Simulation summary

Within CCSD(T)//PBE0-D3(BJ), the gas-phase reaction Zn(iBu)Cl → ZnHCl + Me2C=CH2 (remark: not checked against measurements) is found to have a ΔrH(298 K) of 106.8 kJ mol⁻¹.
Within CCSD(T)//ωB97X-D3(BJ), the gas-phase reaction HfCl4 + Si(NH2)4 → Hf(NH2)Cl3 + SiCl(NH2)3 (second reactant: a molecular model of an amino group; surface modeled: silicon nitride) (remark: not checked against measurements; the pair has a much lower bound form, so the molecule may stay on the site instead) is found to have a reaction enthalpy ΔHr (298 K) of 36.6 kJ mol⁻¹.
Within ωB97M(2)//PBE0-D3(BJ), the gas-phase reaction SiMe3Cl + HF → SiMe2FCl + CH4 is found to have a ΔrH(298 K) of -144.8 kJ mol⁻¹.
Within r²SCAN-D4//ωB97X-D3(BJ), the reaction of SiHCl3 with (CH3)2NNH2 to form SiCl3NHN(CH3)2 and H2 in the gas phase is found to have a reaction enthalpy ΔHr (298 K) of -71.3 kJ mol⁻¹.
Within PW6B95-D3(BJ)//ωB97X-D3(BJ), the reaction of WF6 with HI to form WF5I and HF in the gas phase (remark: the same calculation in ωB97M-V missed its lab check on transition metals' reaction enthalpies) is found to have a reaction enthalpy ΔHr (298 K) of 52.0 kJ mol⁻¹.
the gas-phase reaction SiI3OH → SiI2O + HI was studied in ωB97M-V//PBE0-D3(BJ) (remark: not checked against measurements), where its heat of reaction, ΔH, at 298 K equals 245.7 kJ mol⁻¹.
Within rev-vdW-DF2//PBE0-D3(BJ), the gas-phase reaction W(CH3)6 → W(CH2)(CH3)4 + CH4 (remark: not checked against measurements; a species has a lower, rearranged form) is found to have a heat of reaction, ΔH, at 298 K of -11.9 kJ mol⁻¹.
Within rev-vdW-DF2//PBE0-D3(BJ), the gas-phase reaction Rh(cod)Cp → Rh(cod) + Cp (cod: 1,5-cyclooctadiene) (remark: not checked against measurements) is found to have a heat of reaction, ΔH, at 298 K of 384.4 kJ mol⁻¹.
the vapor-phase exchange reaction of Zn(CH3)2 with SiH3N(CH3)2 yielding Zn(N(CH3)2)(CH3) and SiH3CH3 was studied in ωB97M-V//ωB97X-D3(BJ) (remark: not checked against measurements), where its reaction enthalpy ΔHr (298 K) equals 23.8 kJ mol⁻¹, its reaction Gibbs energy ΔrG at 100 °C and 1 bar equals 23.7 kJ mol⁻¹, its reaction Gibbs energy ΔrG at 200 °C and 1 bar equals 23.9 kJ mol⁻¹, its reaction Gibbs energy ΔrG at 300 °C and 1 bar equals 24.2 kJ mol⁻¹ and its reaction Gibbs energy ΔrG at 400 °C and 1 bar equals 24.5 kJ mol⁻¹.
Within ωB97M(2)//PBE0-D3(BJ), the gas-phase reaction AsH2(iPr) → AsH3 + propene (remark: not checked against measurements) is found to have a ΔrH(298 K) of 91.6 kJ mol⁻¹.
Within ωB97M-V//PBE0-D3(BJ), the gas-phase reaction ZnCl(NEt2) → ZnHCl + EtN=CHMe (remark: not checked against measurements) is found to have a ΔrH(298 K) of 79.2 kJ mol⁻¹, a Gibbs free energy of reaction at 298 K and 1 bar of 31 kJ mol⁻¹, a Gibbs free energy of reaction at 500 K and 1 bar of -5 kJ mol⁻¹ and a Gibbs free energy of reaction at 700 K and 1 bar of -41 kJ mol⁻¹.
Within CCSD(T)//PBE0-D3(BJ), the gas-phase reaction Nb(OMe)5 + NH3 → Nb(NH2)(OMe)4 + MeOH (remark: not checked against measurements) is found to have a ΔrH(298 K) of 47.1 kJ mol⁻¹.
the GeH3 + HCl abstraction channel of the gas-phase Cl + GeH4 reaction was studied in r²SCAN-D4//ωB97X-D3(BJ), where its reaction enthalpy ΔHr (298 K) equals -81.5 kJ mol⁻¹.
the gas-phase reaction Mg(OMe)2 + H2O → Mg(OH)(OMe) + MeOH was studied in ωB97M(2)//PBE0-D3(BJ) (remark: not checked against measurements), where its ΔrH(298 K) equals -0.7 kJ mol⁻¹.
the gas-phase reaction HfCpCl3 + SiF(OH)(OSiH3)2 → Hf(OSiF(OSiH3)2)CpCl2 + HCl (second reactant: a molecular model of a silanol beside a fluoride; surface modeled: silica) was studied in ωB97M-V//ωB97X-D3(BJ) (remark: not checked against measurements), where its reaction enthalpy ΔHr (298 K) equals -10.3 kJ mol⁻¹, its reaction Gibbs energy ΔrG at 100 °C and 1 bar equals 12.8 kJ mol⁻¹, its reaction Gibbs energy ΔrG at 200 °C and 1 bar equals 19.8 kJ mol⁻¹, its reaction Gibbs energy ΔrG at 300 °C and 1 bar equals 26.9 kJ mol⁻¹ and its reaction Gibbs energy ΔrG at 400 °C and 1 bar equals 34.0 kJ mol⁻¹.
the gas-phase reaction Hhfac → CF3CCC(CF3)O + H2O (Hhfac: hexafluoroacetylacetone (enol), hfac: hexafluoroacetylacetonate) was studied in r²SCAN+rVV10//PBE0-D3(BJ) (remark: not checked against measurements), where its heat of reaction, ΔH, at 298 K equals 233.3 kJ mol⁻¹.
Within CCSD(T)//PBE0-D3(BJ), the gas-phase reaction Rh(MeCp)(chd) + H2 → RhH(chd) + MeCpH (chd: 1,3-cyclohexadiene) (remark: not checked against measurements) is found to have a ΔrH(298 K) of 256.9 kJ mol⁻¹.
the gas-phase reaction SiFI3 → SiFI + I2 was studied in ωB97M-V//PBE0-D3(BJ) in PySCF (remark: not checked against measurements), where its heat of reaction, ΔH, at 298 K equals 276.6 kJ mol⁻¹.
the gas-phase ligand exchange VCl4 + AlH3 → VHCl3 + AlH2Cl was studied in PBE0-D3(BJ)//ωB97X-D3(BJ) (remark: not checked against measurements), where its reaction enthalpy ΔHr (298 K) equals -27.8 kJ mol⁻¹.
Within ωB97M-V//ωB97X-D3(BJ), the gas-phase metathesis [Pt(acac)2] + Zn(C2H5)2 → [Pt(C2H5)(acac)] + Zn(C2H5)(acac) (acac: acetylacetonate) (remark: not checked against measurements; a species has a lower, rearranged form) is found to have a reaction enthalpy ΔHr (298 K) of -29.0 kJ mol⁻¹, a reaction Gibbs energy ΔrG at 100 °C and 1 bar of -36.5 kJ mol⁻¹, a reaction Gibbs energy ΔrG at 200 °C and 1 bar of -38.8 kJ mol⁻¹, a reaction Gibbs energy ΔrG at 300 °C and 1 bar of -41.2 kJ mol⁻¹ and a reaction Gibbs energy ΔrG at 400 °C and 1 bar of -43.7 kJ mol⁻¹.
Within PW6B95-D3(BJ)//ωB97X-D3(BJ), the ligand-exchange pathway from Si(OCH3)4 + Al(CH3)3 to Si(CH3)(OCH3)3 + Al(CH3O)(CH3)2 in the gas phase (remark: not checked against measurements) is found to have a reaction enthalpy ΔHr (298 K) of -30.1 kJ mol⁻¹.
the gas-phase reaction TeH(NHMe) → Te + MeNH2 was studied in ωB97M(2)//PBE0-D3(BJ) (remark: not checked against measurements; spin-orbit coupling is treated only roughly), where its ΔrH(298 K) equals 55.0 kJ mol⁻¹.
the gas-phase reaction CH3CH2NHCH3 → CH3CH2NH + CH3 was studied in ωB97M-V//PBE0-D3(BJ) (remark: not checked against measurements), where its heat of reaction, ΔH, at 298 K equals 339.3 kJ mol⁻¹.
Within ωB97M-V//ωB97X-D3(BJ), the ligand-exchange pathway from ScBr3 + Si2H6 to ScHBr2 + SiH3SiH2Br in the gas phase (remark: not checked against measurements) is found to have a reaction enthalpy ΔHr (298 K) of 129.7 kJ mol⁻¹, a reaction Gibbs energy ΔrG at 100 °C and 1 bar of 118.2 kJ mol⁻¹, a reaction Gibbs energy ΔrG at 200 °C and 1 bar of 114.6 kJ mol⁻¹, a reaction Gibbs energy ΔrG at 300 °C and 1 bar of 110.8 kJ mol⁻¹ and a reaction Gibbs energy ΔrG at 400 °C and 1 bar of 106.9 kJ mol⁻¹.